Formula & Symmetry & Case & Theory & Remark & Result \\
\hline
InBiO2 & P63/mmc & - & LDA & - & formation enthalpy -1.4 eV per atom \\
tetragonal Al2 Ba1 S4 & I422, no. 97 & - & WC & - & formation enthalpy -1.5 eV per atom \\
orthorhombic B1 C1 Fe2 & Amm2, no. 38 & - & r2SCAN+rVV10 & - & formation enthalpy 0.2 eV per atom \\
Ag2TiSe3 & Imm2 & - & MS-B86bl & - & computed bandgap energy 0.9 eV \\
monoclinic ordered ZnSe$_{0.8}$Te$_{0.2}$ & C2/m, no. 12 & - & HSE06 & - & computed bandgap energy 0.0 eV \\
tetragonal ordered BaHf$_{0.5}$Zr$_{0.5}$O$_3$ & P4/mmm, no. 123 & -2.4% biaxial strain in (001), no Poisson relaxation & PBEsol & - & strain energy E$_s$ 24.30 meV/atom; half-trace of the in-plane stress tensor (compression negative) -11.63 GPa \\
tetragonal Ca1 Ge2 Ni1 Rh1 & I-4m2, no. 119 & - & SevenNet-l3i5 (machine-learned potential) & without LO-TO splitting & highest phonon wavenumber at q = 0 (without LO–TO splitting) 246 cm-1 \\
cubic Mg1 O1 Sr3 & Pm-3m, no. 221 & - & SevenNet-0 (machine-learned potential) & - & formation enthalpy -1.1 eV per atom \\